Calculations on WTaN2 (Pmm2) (+1% biaxial strain parallel to (010)) with DFT-PBE yield a density of states within about 0.2 eV of the Fermi energy of 0.412 states/eV per atom, a Fermi-surface average of v_F of 4.896 10⁵ m/s, an energy relative to the unstrained structure of 4.900 meV atom⁻¹ and a mean biaxial stress (tension positive) of 7.366 GPa.

With PET-OMat-S (machine-learned potential), we obtain for ordered Ga0.5Al0.5N (P3m1) (-1% biaxial strain parallel to (0001)) a cell volume per atom of 11.0 Å³ per atom.

Calculations on ordered Ta0.25Nb0.75N (R-3m) (at p = 3 GPa) with DFT-PBEsol yield a lattice parameter along the a axis of 3.081 Å, a unit cell dimension c of 30.39 Å, a volumetric mass density of 10.28 g cm⁻³, an avg. NN distance r_NN of 2.175 Å, a d_min(Ta–first shell) of 2.163 Å and a longest center-to-vertex distance in the Ta coordination polyhedron of 2.163 Å.

With PET-MAD-S 1.6 (machine-learned potential), we obtain for Al5AgMoW (P4/mmm) (+3.6% biaxial strain parallel to (100)) a cell volume per atom of 15.8 Å³ per atom.

With SevenNet-l3i5 (machine-learned potential), we obtain for Li2TaNbS6 (P4/m) a cell volume per atom of 20.6 Å³ per atom.

With revPBE, we obtain for In3B5N8 (C2) (remark: doubtful: it includes the strain energy of another functional's geometry) an enthalpy of formation of -0.20 eV/atom.

Calculations on a free-standing 2D crystal of TiSSe (using the HfSSe cell parameters) with DFT (LDA) (remark: doubtful) yield an IP of 5.67 eV.

With DFT-PBE, we obtain for cubic Co3O4 (+1.5% uniaxial deformation along [001], cell otherwise fixed) (remark: doubtful) an avg. NN distance r_NN of 1.902 Å, a d_min(Co–first shell) of 1.888 Å and a longest center-to-vertex distance in the Co coordination polyhedron of 1.945 Å.

With DFT-PBE, we obtain for layered CoLiO2 (remark: doubtful) an orientationally averaged electronic relative permittivity ε_r,∞ of 8.434.

Calculations on ordered WS0.75Se1.25 (Pm) (+1.2% shear deformation between [010] and [001]) with GFN1-xTB (tight binding) yield a hole effective mass (harmonic mean over directions) of 0.724 m_0, an energy relative to the unstrained structure of 0.126 meV atom⁻¹ and a shear stress τ of 0.185 GPa.

Calculations on elpasolite Rb2NaYF6 (Fm-3m) with HSE06@PBE yield a calculated E_g (direct) of 8.617 eV.

With DFT-r2SCAN, we obtain for Cd2ZnMg3S3Se3 (Cm) (+3% strain applied along the [010] axis) a cell volume per atom of 24.8 Å³ per atom.

With DFT-PBE, we obtain for RhRu5 (Pmm2) (-1% biaxial strain parallel to (001)) a density of states within about 0.4 eV of the Fermi energy of 0.894 states/eV per atom, an energy relative to the unstrained structure of 5.736 meV atom⁻¹ and a mean biaxial stress (tension positive) of -6.780 GPa.

Calculations on rock-salt ZrC (Fm-3m) with SCAN (remark: doubtful: it includes the strain energy of another functional's geometry) yield an enthalpy of formation of -1.05 eV/atom. Measurements on it find a formation enthalpy of -48.5 kcal/mol (298 K).

Calculations on MnCuSb (I-4m2) (+2% biaxial strain parallel to (100)) with rev-vdW-DF2 yield a largest atomic spin magnetic moment of 3.907 μB. In experiments on unstrained MnCuSb (cubic, F-43m), the ordered moment is 3.9 μB (for Mn, 4.2 K).

Calculations on B2 FeCo with DFT-PBE yield a density of states within about 0.2 eV of the Fermi energy of 0.719 states/eV per atom, a Fermi-surface average of v_F of 3.431 10⁵ m/s, a spin polarization P close to the Fermi level of -61.63 %, a largest atomic spin magnetic moment of 2.769 μB and a relative energy E_rel (reference: Cmmm structure) of -48.08 meV atom⁻¹. When it is measured, the ordered moment is 2.9 μB (for Fe).